crystal, space group, system, functional, result, experiment
HfZrSbN, P-6m2, -, MACE-MPA-0 (machine-learned potential), lowest optical phonon at the zone centre (negative if imaginary) 56.97 cm⁻¹, -
Pd5ZnSe, P4/mmm, -, DFT-PBEsol, lowest optical phonon at the zone centre (negative if imaginary) 87.38 cm⁻¹, -
MnMoAl, P4/nmm, -, MACE-MPA-0 (machine-learned potential), lowest optical phonon at the zone centre (negative if imaginary) 117.4 cm⁻¹, -
CaCdZn2Se4, Pmm2, -, PET-OMat-S (machine-learned potential), lowest optical phonon at the zone centre (negative if imaginary) 31.50 cm⁻¹, -
Cd6ZnS2Se5, R3m, -, DFT-r2SCAN, lowest optical phonon at the zone centre (negative if imaginary) 19.52 cm⁻¹, -
CsRbThPbS4, P2/m, -, MACE-MPA-0 (machine-learned potential), lowest optical phonon at the zone centre (negative if imaginary) 38.26 cm⁻¹, -
ordered Sn0.75Ge0.25O2, P-4m2, "+2% (110) biaxial strain, out-of-plane dimension fixed", DFT-r2SCAN, lowest optical phonon at the zone centre (negative if imaginary) 40.90 cm⁻¹; mean electronic relative permittivity 3.955; long-wavelength refractive index (mean over directions) 1.989, -
MoB, I41/amd, +1.6% biaxial strain in the (100) plane, HSE12, lowest optical phonon at the zone centre (negative if imaginary) 160.6 cm⁻¹, -
V2Co, I4/mcm, cell parameters taken from Ta2Co, DFT-r2SCAN, lowest optical phonon at the zone centre (negative if imaginary) 41.73 cm⁻¹, -
CsTlO2, R-3m, -, r2SCAN+D3(BJ)-ATM, lowest optical phonon at the zone centre (negative if imaginary) 53.00 cm⁻¹; mean electronic relative permittivity 5.102; long-wavelength refractive index (mean over directions) 2.259, -
In5AlAs6, P3m1, "-2.25% uniaxial strain along [1-100], other dimensions held", PET-MAD-S 1.6+D3(BJ) (machine-learned potential), lowest optical phonon at the zone centre (negative if imaginary) 28.16 cm⁻¹, -
SiO2, P21, at 8 GPa, DFT-r2SCAN, lowest optical phonon at the zone centre (negative if imaginary) 55.91 cm⁻¹; mean electronic relative permittivity 2.419; long-wavelength refractive index (mean over directions) 1.555, "SiO2 (amorphous) at ambient pressure: electronic permittivity 2.25; SiO2 (quartz, P3121) at ambient pressure: refractive index 1.55 (visible range)"